First-principles data

Task: estimate the LC-ωPBE result for a Si DB backed by three C atoms near the 4H-SiC(1-100)/SiO2 interface (0.2 Å into the 4H-SiC from interface 1, total charge 0, reaction: Si• + H2O → Si-OH + H) (remark: one path at one site in one model; the products have a lower arrangement; not checked against measurements).
Answer: energy of the final state relative to the neutral dangling bond alone and H2O in the gas 0.28 eV